Computed values

compound; symmetry; system; theory; remark; ionisation energy [eV]
niobium telluride (Nb2Te3); P21/m; (010) facet, 5.4 Å thick; hybrid DFT (HSE06); doubtful: this k-mesh is coarse for a metal; 5.0
zinc cadmium telluride (Zn2CdTe3); Cmc21; (100) facet, 19.7 Å thick; hybrid DFT (HSE06); -; 5.8
Cu2AgPSe4; I-42m; (100) facet, 5.7 Å thick; DFT (PBEsol); -; 5.2
In2Te5(II); -; two-dimensional (2D) nanosheet, 1L; HSE06+D3(BJ); -; 5.5
zirconium titanium iodide (ZrTiI4); -; two-dimensional (2D) nanosheet; N12; -; 3.8
LiCaAs; -; (001) film, about 8 Å thick, with Cd for the outermost Ca; HISS; -; 4.4
TeAsCl; P63mc; sheet, 1 layer; DFT-LDA; doubtful; 7.2
gallium aluminum antimonide (Ga4AlSb5); I-4; (100) facet, 19.4 Å thick; HISS; -; 5.3
Ga4InPAs4; R3m; (11-20) facet, 4.0 Å thick; DFT (PBEsol); -; 5.3
InGa4As2Sb3; I-4m2; (100) surface, 8.5 Å film; DFT (PBEsol); -; 4.5
magnesium nickel oxide (Mg2NiO3); P-3m1; (11-20) facet, 4.5 Å thick; PBEsol+SOC; -; 3.9
Cs2SbOF5; I4mm; (100) facet, 9.5 Å thick; DFT (r2SCAN); -; 6.3
silver zinc gallium telluride (AgZnGaTe3); Cm; (010) facet, 4.3 Å thick; AM05; -; 5.0
Zn3HgSSe3; Cm; (010) facet, 10.0 Å thick; DFT-LDA; -; 5.8
Zn5SeTe4; I-4m2; (100) facet, 6.4 Å thick; DFT (r2SCAN); -; 5.5
rubidium gallium iodide (Rb4GaI5); I4; (100) facet, 11.2 Å thick; WC; -; 4.9
Ag3Br2Cl2; P-1; (100) facet, 7.8 Å thick; r2SCAN+SOC; -; 6.6
Cd2MgS2Se; Imm2; (100) facet, 4.1 Å thick; PBEsol+D3; -; 6.1
Ba3SiI2; Fddd; (010) facet, 3.5 Å thick; DFT (PBEsol); -; 2.6
magnesium cadmium zinc selenide (MgCdZnSe3); P63mc; (10-10) facet, 7.2 Å thick; r2SCAN+D3(BJ); -; 5.9
magnesium mercury sulfide (MgHgS2); Cm; (010) facet, 5.7 Å thick; HISS; -; 6.7
Sn2PbSe2Te; P3m1; (11-20) facet, 6.5 Å thick; DFT (r2SCAN); -; 4.6
calcium thorium iodide (CaThI6); C2/m; two-dimensional (2D) nanosheet, N = 3 layers; HISS+SOC; -; 7.2
RbAg3Te2; C2/m; (110) surface, 8.7 Å film; rev-vdW-DF2; -; 4.0